Calculated properties

AuBi (P4/nmm), in the InBi lattice by PBE+D3(BJ) => ⟨dNN⟩ 2.924 Å, average of the 8 shortest interatomic distances from the Au site 3.198 Å
ordered Cd0.8Hg0.2Se (P3m1), +2.4% (0001) biaxial strain, out-of-plane dimension fixed by r²SCAN => ⟨dNN⟩ 2.701 Å, shortest Se–X distance (X in the first shell) 2.696 Å, maximum first-shell bond length around selenium 2.725 Å
In4GaAl2P7 (R3m), -3% uniaxial deformation along [0001], cell otherwise fixed by GGA-PBEsol => ⟨dNN⟩ 2.397 Å, shortest Al–X distance (X in the first shell) 2.319 Å, maximum first-shell bond length around aluminum 2.411 Å
TiO2 (Fm-3m), in the HfO2 lattice by LDA => ⟨dNN⟩ 2.159 Å, average of the 8 shortest interatomic distances from the Ti site 2.159 Å